Simulation summary

Crystal; Symmetry; Case; Method; Remark; Result
Pd6Sb2P; P31m; -; DFT-HSE06; -; density of states within about 0.4 eV of the Fermi level 0.442 states/eV per atom
CoPtPdNi; I-4m2; neutral vacant Co site (Va_Co), 32-atom simulation cell; PBEsol+DMFT; -; "largest lasting moment of a d shell in the paramagnet 1.704 μB; largest instantaneous moment of a d shell 1.948 μB"
Hf2Ga2Al; Fdd2; (100) surface, 7.0 Å thick film; DFT-HSE06; doubtful: it includes the strain energy of another functional's geometry; surface energy 1.8 J/m²
Y3IrAl3SnGe; P3; neutral vacant Al site (Va_Al), 27-atom supercell, referenced to the pure elements; DFT-r2SCAN; -; defect formation energy 1.9 eV
SnSiGe2; P-4m2; Pb at the Si position (Pb_Si) (site 1 of 2), 1 out of 8; DFT-PBEsol; -; computed gap between filled and empty levels 0.000 eV
NiFe; I4_1/amd; (001) surface, 12.4 Å thick film; HSE12s; -; net moment 2.1 μB per atom
CoNiCu2; P3m1; neutral Cu vacancy (next to 3 Co and 9 Cu), 36-atom cell, from the pure elements; MS-B86bl; doubtful: it includes the strain energy of another functional's geometry; defect formation energy 1.2 eV
Pt3Pd5; R-3m; neutral vacant Pt site (Va_Pt), 32-atom simulation cell; HLE17; -; density of states within about 0.4 eV of the Fermi level 1.625 states/eV per atom
rhombohedral BaTiO3; -; Ca at the Ba position (Ca_Ba), 1 out of 9; DFT-r2SCAN; -; substitution energy 0.3 eV
InGa7Sb8; Cm; Bi at the Sb position (Bi_Sb) (site 8 of 8), 1 out of 24; DFT-HSE06; -; "computed widest gap near the Fermi level 0.350 eV; computed gap between filled and empty levels 0.350 eV"
NaCrF6; Fm-3m; -; r2SCAN+rVV10; -; energy of formation -2.6 eV per atom
MnPb2; I4/mcm; -; DFT-r2SCAN; not the ground state; "density of states within about 0.4 eV of the Fermi level 0.613 states/eV per atom; spin polarisation near the Fermi level -36.81 %; largest spin moment on one atom 3.839 μB"
HfNbCSn; -; (10-10)-oriented film, thickness ~8 Å, Al replacing the outermost Sn atoms; DFT-HSE06; -; work function 3.8 eV
PdGeSe3; C2/m; Ga at the Ge position (Ga_Ge), 1 out of 6; r2SCAN+rVV10; -; substitution energy -0.2 eV
Sr2Cu3Ga4Ge; P-4m2; -; SevenNet-0 (machine-learned potential); -; "shear modulus (Hill average) 10.68 GPa; Young's modulus (Hill average) 30.16 GPa; elastic constant C11 73.57 GPa; elastic constant C12 40.44 GPa; elastic constant C13 52.81 GPa; elastic constant C33 81.80 GPa"
Ru2CoAl2; I4/mmm; (001) surface, 14.0 Å thick film; DFT-HSE06; -; computed band gap 0.0 eV